GaAg3Sc4 (P4/mmm) was studied in GGA-PBEsol, where its magnetic moment equals 0.0 μB/atom. Within r2SCAN+U, Mn13Cu11O32 (R32) is found to have a magnetic moment of 0.5 μB/atom.